Calculated properties

[r2SCAN ΔSCF on r2SCAN+rVV10 geometries] clean monoclinic ZrO2(-111) surface, I atom (bonded to Hf, and to Zr of the surface; I-Hf 2.95 Å, I-surface Zr 3.06 Å) of intact adsorbed HfI4, adsorbed at an areal density of 0.75/nm² (remark: its lab check passed, but had no case like this): I 3d5/2 core ionization energy (relative to the vacuum level of the surface with no adsorbate, calibrated using one experimental peak) = 624.32 eV
[ωB97X-D3(BJ)] gas-phase protolysis Mo(CH2CHCH2)Cp(CO)2 + HN(CH3)2 → Mo(N(CH3)2)Cp(CO)2 + CH3CHCH2: entropy of the singlet transition state relative to the separated reactants at 298 K and 1 bar = -181.3 J/(mol K), ΔZPVE from the separated reactants to the singlet TS = -9.6 kJ/mol
[transition-state theory on r2SCAN+rVV10 with PBEsol's prefactor] single Al adatom at a B-type step on Al(111) with Mn in every other edge site (remark: this method missed its lab check on barriers; the added element's arrangement is assumed): interlayer mass-transport rate per path, hopping mechanism, downward, at 25 °C = 5.9e+06 s⁻¹, interlayer mass-transport rate per path, hopping mechanism, downward, at 100 °C = 6.5e+07 s⁻¹, interlayer mass-transport rate per path, hopping mechanism, downward, at 250 °C = 1e+09 s⁻¹, interlayer mass-transport rate per path, hopping mechanism, downward, at 400 °C = 4.6e+09 s⁻¹
[RPBE//r2SCAN+rVV10] (-111)-oriented HfF4 surface, ligand transfer F* + SiCl2(CH3)2 → Cl* + SiFCl(CH3)2, which hands Cl to a top Hf atom (originally bonded to 6 F), in-plane supercell area: 1.78 nm2 (remark: r2SCAN+rVV10 missed its lab check on barriers; a more strongly bound state lies off this path): overall activation barrier including product desorption (maximum energy increase from any state to a subsequent one) = 1.41 eV
[LAK on r2SCAN geometries] amorphous InGaZnO_x (In/Ga/Zn molar ratio 1/3/2), Ga atom (bonded to 4 O; 3.66 Å from the defect) at an O vacancy holding two H (charge 0; as two H on metals; the missing O was bonded to 2 Ga and 2 Zn; nearest metals Zn at 1.9 Å, Ga at 2.0 Å, Ga at 2.1 Å, Zn at 2.4 Å and Zn at 3.4 Å) (remark: such values missed their lab check; a learned potential made the glass): ⁷¹Ga quadrupolar coupling constant C_Q = -17.1 MHz
[r2SCAN meta-GGA] amorphous Ga-Zn mixed oxide with a molar Ga-to-Zn ratio of 1:5, O atom (of a hydroxyl; neighbours Zn at 2.04 Å (which has 4 O), Zn at 2.12 Å (5 O), Zn at 2.34 Å (4 O); H at 0.995 Å; 1.0 Å from the defect) at interstitial H (charge -1; as a hydroxyl; nearest metals Zn at 2.3 Å, Zn at 2.4 Å, Zn at 2.5 Å, Ga at 2.5 Å and Zn at 2.7 Å) (remark: such values missed their lab check; a learned potential made the glass; metals trap two of the electrons, and in HSE06 such forms are almost never as stable as charge +1; includes a lasting rearrangement of the glass; the sign means little, as η is near 1): ¹⁷O QCC (C_Q) = -3.47 MHz, EFG tensor asymmetry = 0.89
[TASK on r2SCAN geometries] Tl-doped InP (F-43m, 6.25% of In sites substituted, 1.2×10²¹ cm⁻³), periodic impurity array (q = 0), undoped r2SCAN+rVV10 latt. params., w/o SOC (remark: not checked against measurements): ΔE_VBM (doped minus undoped, host cores aligned) = 0.032 eV, unfolded weight at the valence band edge E_v = 99 %, thallium character of the valence band edge = 1.9 %, doping-induced conduction band edge shift (aligned at the host cores) = -0.141 eV, CBM spectral weight = 94 %, CBM weight on Tl = 9.8 %
[r2SCAN molecular dynamics] rearranged form of amorphous HfO2 with F, then modified (added HF: 0.8 per nm²), recoil ejection of H from the surface, 1.19 nm² slab at 0 K, H launched along the outward normal from 2.64 Å below the top atom, 1 bond to substrate O (remark: not checked against measurements; a learned potential made the glass): energy threshold for recoil-induced ejection (E_thr) = 7.75 eV, threshold recoil energy / frozen-atom removal energy = 1.42
[r2SCAN+rVV10] Ta_3 on TiN(111):F, with F in all sites of the next N layer, energetically lowest form found, including reactive binding to the surface (remark: it reacts with the surface, and a lower structure may well be missing; an idealized termination): minimum Ta-Ta interatomic distance in the cluster = 2.57 Å, shortest bond length to surface F = 1.88 Å, overall charge state of the cluster from Bader charge analysis = 1.75 e, Σm_Hirshfeld over the cluster atoms (spin only) = 0.0 μB, adhesion energy of the cluster to the support, without cluster relaxation energy (positive = attractive) = 9.33 eV
[r2SCAN with HSE06 band edges] ZnO, boron substituting for oxygen (remark: an unsure finite-size correction; the host's gap may be too narrow; the carriers probably lie mostly on the host's atoms): charge-state transition level (3+/5+) referenced to the VBM = 0.52 eV, charge-state transition level (3+/5+) under the CBM = 2.02 eV
[HSE06 hybrid DFT] regular Si-Si bond near the SiO2/Si(001) interface (model 3), 1.6 Å into the Si from interface 1, total charge 0, reaction: Si-Si + HCl → Si-Cl + H-Si (remark: one path at one site in one model; not checked against measurements): E_FS − E_IS = 0.50 eV
[rev-vdW-DF2] Al(N(CH3)2)Cl adsorbed on Al/Cu-terminated η2-CuAl(001) (axes b < c < a) (remark: this method missed its lab check): E_form (ref. Al(s), CH4(g), NH3(g), HCl(g), H2(g)) = -1.38 eV
[r2SCAN meta-GGA] Ti substituting for W at the coincidence interface of tetragonal WSi2(110) with Ti-terminated TiN(111), 0.71 nm² of interface per solute atom, surface cell ratio 4:9, relative rotation 0.2°, residual TiN strain 1.2% / 0.4% (remark: this method missed its lab check; an idealized interface, with no sites tried inside the TiN; the conductor would break within itself first): Rice-Wang change in work of separation per solute atom, solute on the WSi2 fracture surface (negative if embrittling) = -0.56 eV, areal change in work of separation caused by the solute (negative if embrittling), solute on the WSi2 fracture surface = -0.13 J/m²
[B2GP-PLYP-D3(BJ)//ωB97X-D3(BJ)] gas-phase dissociation PMe2(OiPr) → PMe2 + OiPr (remark: not checked against measurements): bond dissociation energy D_0 = 3.66 eV
[r2SCAN meta-GGA] Zn at the Σ11 (113)[1-10] symmetric tilt grain boundary in bcc Mo, substituting for Mo 2.0 Å from the boundary plane, one solute atom per 0.99 nm² (remark: this method missed its lab check): segregation energy relative to a substitutional site in bulk Mo (negative = favorable segregation) = -0.25 eV
[LAK on r2SCAN geometries] amorphous In-Zn mixed oxide with a molar In-to-Zn ratio of 1:5, Zn atom (bonded to 4 O; 3.56 Å from the defect) at an O vacancy (charge +2; the missing O was bonded to 4 Zn; nearest metals Zn at 2.2 Å, Zn at 2.2 Å, Zn at 2.3 Å, Zn at 2.6 Å and In at 2.9 Å) (remark: such values missed their lab check; a learned potential made the glass): ⁶⁷Zn C_Q = -16.7 MHz